{"formula": "Dy2B4C", "sg": "Immm, no. 71", "xc": "r²SCAN", "electrons per atom (filled shells, Dy 5d)": 2.0, "band centre from the Fermi level (filled shells, Dy 5d) [eV]": -3.42, "electrons per atom (filled shells, B 2p)": 2.4, "band centre from the Fermi level (filled shells, B 2p) [eV]": -3.95, "electrons per atom (filled shells, C 2p)": 3.3, "band centre from the Fermi level (filled shells, C 2p) [eV]": -4.70}